DFT results

H-passivated Si(100)-2×1 surface made up of H–Si–Si–H dimers, band of the B-B stretch of BH2 bonded to B (mixed with the skeletal bend at Si bonded to B and three Si; one mode per cell) at the reacting site after the step Si-H* + B2H6 → Si-B2H5* + H2, simulation cell of 1.2 nm²; DFT-PBEsol (remark: not checked against measurements; the product may have lower forms); absolute IR intensity A per cell (E-field perpendicular to the surface) 0.4 km/mol